Simulation summary

At the PET-OMat-S (machine-learned potential) level, tetragonal W2Cu5Pt7Au2 (I-42m) shows an elastic stiffness constant C44 of 58.10 GPa, a ν_VRH of 0.382, a longitudinal acoustic velocity (polycrystalline average) of 3.967 km s⁻¹, a polycrystalline shear wave velocity of 1.731 km s⁻¹ and a Debye temperature (elastic) of 236.8 K.